First-principles data

Nb4Co (#69) was studied in DFT (PBEsol), where its lowest optical phonon at the zone centre (negative if imaginary) equals 81.81 cm⁻¹.
Li3Au4Zn (#123) was studied in DFT (PBEsol), where its formation energy equals -0.44 eV/atom.